Simulation summary

r2SCAN+rVV10 predicts that a (11-20) slab of Rb6HgSe4 (rubidium mercury selenide) (P6_3mc) (outermost layer Rb, subsurface RbSe) has a direction-averaged surface stress (tensile positive) of 0.1 N/m.